bare W(110), reaction C8H10N* + H2O → PhNMe2 + OH* at a full inhibitor layer of N,N-dimethylaniline (bound by PhNMe2 → C8H10N* + ½ H2; 2.0 per nm²), 1.48 nm² cell | optB88-vdW//r2SCAN+rVV10 (remark: r2SCAN+rVV10 missed its lab check on layers' densities and losses) | reaction energy (from the separated reactants to the adsorbed products): -0.30 eV | reaction energy (from the separated reactants to the separated products): 1.06 eV | desorption energy of the gaseous product: 1.36 eV
GaN(0001), with OH on three in four of the top Ga atoms and H2O on the rest, reaction Ru(tmm)(CO)3 → Ru(tmm)(CO)2* + CO (Ru(tmm)(CO)3 = tricarbonyl(trimethylenemethane)ruthenium), 1.05 nm² cell, gas at 10 Pa | transition-state theory on r2SCAN+rVV10 (remark: this method missed its lab check on sticking probabilities; the polar slab has an unscreened field; the slab has a lower form) | log10 of the net rate per site in s⁻¹, ignoring competing reactions (150 °C): -14.8 | log10 of the net rate per site in s⁻¹, ignoring competing reactions (250 °C): -12.0 | log10 of the net rate per site in s⁻¹, ignoring competing reactions (350 °C): -10.0 | log10 of the net rate per site in s⁻¹, ignoring competing reactions (450 °C): -8.6
clean (100) surface of TiN, reaction [C3H5O]* + Ru(tmm)(CO)3 → [C3H5O]Ru(tmm)(CO)2* + CO (Ru(tmm)(CO)3 = tricarbonyl(trimethylenemethane)ruthenium) at a full inhibitor layer of acetone (bound by acetone → C3H5O* + ½ H2; 3.4 per nm²), less one molecule per cell,, 10 Pa gas pressure, 1.78 nm² cell | transition-state theory on r2SCAN+rVV10 (remark: not checked against measurements; with estimated vibrations) | log10 of the net rate per site in s⁻¹, ignoring competing reactions (150 °C): -9.5 | log10 of the net rate per site in s⁻¹, ignoring competing reactions (250 °C): -8.2 | log10 of the net rate per site in s⁻¹, ignoring competing reactions (350 °C): -7.3
aminated monoclinic HfO2(001), with 3.8 bridging NH2 and 3.8 bridging OH per nm², reaction O-H* + HfCl4 → O-HfCl3* + HCl at a full inhibitor layer of butanethiol (bound by BuSH + NH2* → C4H9S* + NH3; 3.8 per nm²), 1.06 nm² cell | optB88-vdW//r2SCAN+rVV10 (remark: not checked against measurements; other bonds change too; the slab has a lower form) | reaction energy (from the separated reactants to the separated products): -0.20 eV
bare Co(0001), H2O adsorbed on a full inhibitor layer of ethanol (bound by EtOH → C2H5O* + ½ H2; 5.4 per nm²), 1.47 nm² cell | optB88-vdW//r2SCAN+rVV10 (remark: r2SCAN+rVV10 missed its lab check on layers' densities and losses; includes a rearrangement of the surface) | molecular adsorption energy (negative if bound): 0.05 eV
bare Mo(110) slab, triisobutylaluminium adsorbed on a full inhibitor layer of (dimethylamino)trimethylsilane (bound by SiMe3(NMe2) → SiC5H14N* + ½ H2; 2.0 per nm²), in-plane cell area 1.54 nm² | r2SCAN+rVV10 (remark: not checked against measurements) | molecular adsorption energy (negative if bound): -0.90 eV
amorphous MoO3 with 4.1 OH per nm² (a model of molybdenum's native oxide), carrying the product of O-H* + Ru(dmpd)2 → O-Ru(dmpd)* + Hdmpd, reaction Ru(dmpd)* + H2 → RuH(dmpd)* + H* (with that H on an atom that held the fragment), 1.46 nm² cell | HSE06-D3(BJ)//r2SCAN+rVV10 (remark: not checked against measurements; from a constrained structure, not a true saddle; one patch of a glass that a learned potential made; the precursor's own reaction is doubtful) | activation barrier (from the adsorbed state): 0.96 eV | transition-state energy (relative to the separated reactants): 0.79 eV
Si(100)-(2×1) surface with one NH2 and one H per dimer and all NH2 groups aligned on one side of the row, reaction Si-H* + RuCp2 → Si-Ru(C5H5)* + CpH (RuCp2 = bis(cyclopentadienyl)ruthenium), in-plane cell area 1.18 nm² | r2SCAN+rVV10 | length of the new Ru-Si bond in the product: 2.42 Å
amorphous SiO2 with 4.1 OH per 100 Å² of surface, reaction C6H6O3P* + H* → PhPO3H2 at a full inhibitor layer of phenylphosphonic acid (bound by PhPO3H2 + OH* → PC6H6O3* + H2O; 3.4 per nm²), in-plane cell area 1.45 nm² | transition-state theory on r2SCAN+rVV10 (remark: this method missed its lab check on layers' densities and losses; one patch of a glass that a learned potential made; the saddle may be that of another motion; the slab has a lower form) | Arrhenius activation energy of the forward reaction (250 °C): 2.58 eV | log10 of the prefactor of the forward reaction in s⁻¹ (250 °C): 14.9 | log10 of the rate constant of the forward reaction in s⁻¹ (250 °C): -9.9 | log10 of the reverse rate constant in s⁻¹ (250 °C): 10.6
bare Cu(111), reaction [C4H9N]H* + RuO4 → [C4H9N]ORuO2(OH)* at a full inhibitor layer of butylamine (bound by BuNH2 → C4H10N* + ½ H2; 6.1 per nm²), 1.48 nm² cell, gas at 10 Pa | transition-state theory on r2SCAN+rVV10 (remark: not checked against measurements; an unconfirmed saddle; the adsorbed precursor is ionized, so this holds only at about one per cell; with estimated vibrations) | log10 of the prefactor of the reaction from the adsorbed state in s⁻¹ (250 °C): 11.6 | log10 of the rate constant of the reaction from the adsorbed state in s⁻¹ (250 °C): 0.0
amorphous Al2O3 surface with 7.2 F atoms per nm², bis(ethylcyclopentadienyl)ruthenium adsorbed, in-plane cell area 1.11 nm² | transition-state theory on ωB97M-V//r2SCAN+rVV10 (remark: not checked against measurements; one patch of a glass that a learned potential made; the slab has a lower form) | Arrhenius activation energy of molecular desorption (250 °C): 1.20 eV | log10 of the rate constant of molecular desorption in s⁻¹ (150 °C): 3.4 | log10 of the rate constant of molecular desorption in s⁻¹ (250 °C): 6.1 | log10 of the rate constant of molecular desorption in s⁻¹ (350 °C): 8.0 | log10 of the rate constant of molecular desorption in s⁻¹ (450 °C): 9.3
bare Ru(0001) slab, RuO4 adsorbed on a full inhibitor layer of diethyl sulfide (bound by Et2S → C2H5S* + C2H5*; 2.5 per nm²), 10 Pa gas pressure, 1.57 nm² cell | transition-state theory on rev-vdW-DF2//r2SCAN+rVV10 (remark: not checked against measurements; the adsorbed precursor has a lower state, perhaps behind a barrier; the inhibitors move aside, over an unknown barrier; with estimated vibrations) | log10 of the equilibrium fractional coverage by the intact molecule, ignoring reactions (250 °C): 0.0
amorphous Si3N4 with surface densities of 4.3 NH2 and 4.3 NH per nm², reaction [C4H10O3Si]H* + MoCl5 → [C4H10O3Si]MoCl4* + HCl at a full inhibitor layer of butyltrihydroxysilane (bound by Si(nBu)(OH)3 + NH2* → SiC4H11O3* + NH3; 3.4 per nm²), in-plane cell area 1.16 nm² | optB88-vdW//r2SCAN+rVV10 (remark: not checked against measurements; from a constrained structure, not a true saddle; its edge-sharing tetrahedra may be unusually reactive; its electronic state is in doubt; one patch of a glass that a learned potential made; the slab has a lower form) | activation barrier (from the adsorbed state): 0.98 eV
hydroxylated wurtzite ZnO(0001), with 5.6 bridging OH per nm², MoO2Cl2 adsorbed on a full inhibitor layer of (dimethylamino)trimethylsilane (bound by SiMe3(NMe2) + H* → SiC3H9* + C2H7N; 2.8 per nm²), less one molecule per cell,, 1.44 nm² cell | HSE06-D3(BJ)//r2SCAN+rVV10 (remark: not checked against measurements; includes a rearrangement of the surface; the polar slab has an unscreened field) | molecular adsorption energy (negative if bound): -2.56 eV
wurtzite CoO(0001) with 5.7 bridging OH per nm² (a model of native cobalt oxide), reaction O-H* + MoO2Cl2 → O-MoO2Cl* + HCl at a full inhibitor layer of aniline (bound by aniline + OH* → C6H6N* + H2O; 3.6 per nm²), less one molecule per cell,, 10 Pa gas pressure, 1.40 nm² cell | transition-state theory on rev-vdW-DF2//r2SCAN+rVV10 (remark: not checked against measurements; the reference layer relaxed to a lower form; this method nearly closes the oxide's gap; with estimated vibrations) | log10 of the rate constant of the reaction from the adsorbed state in s⁻¹ (400 °C): 3.0